Calculated properties

Sb_5 on hydroxylated monoclinic HfO₂(-111) (2.3 terminal, 2.3 bridging OH per nm²), minimum-energy surface-parallel geometry
functional: r2SCAN+rVV10
minimum intra-cluster Sb-Sb bond length: 2.72 Å
shortest bond length to surface O: 2.19 Å
net atomic charge summed over the cluster, Bader method: 0.23 e
sum of the Hirshfeld spin moments of the cluster atoms: 0.8 μ_B
adhesion energy of the cluster to the support, without cluster relaxation energy (positive = attractive): 2.03 eV

Sb_4 cluster on the clean Ta-terminated θ-TaN(0001) surface, minimum-energy surface-parallel geometry
functional: DFT (PBEsol)
minimum intra-cluster Sb-Sb bond length: 3.42 Å
shortest bond length to surface Ta: 2.81 Å
net atomic charge summed over the cluster, Bader method: -1.70 e
sum of the Hirshfeld spin moments of the cluster atoms: 0.0 μ_B
adhesion energy of the cluster to the support, without cluster relaxation energy (positive = attractive): 17.50 eV

a 4-atom Sb cluster on bare TiC(100), lowest flat-lying form
functional: r2SCAN+rVV10
minimum intra-cluster Sb-Sb bond length: 2.91 Å
shortest bond length to surface C: 2.14 Å
net atomic charge summed over the cluster, Bader method: 0.55 e
sum of the Hirshfeld spin moments of the cluster atoms: 0.0 μ_B
adhesion energy of the cluster to the support, without cluster relaxation energy (positive = attractive): 8.83 eV

cluster of 5 antimony atoms on a (0001)-oriented 4H-SiC substrate passivated with one H per uppermost Si atom, lowest-energy 3D or upright configuration
functional: r2SCAN+rVV10
minimum intra-cluster Sb-Sb bond length: 2.80 Å
shortest bond length to surface H: 3.12 Å
net atomic charge summed over the cluster, Bader method: 0.05 e
sum of the Hirshfeld spin moments of the cluster atoms: 1.0 μ_B
adhesion energy of the cluster to the support, without cluster relaxation energy (positive = attractive): 0.50 eV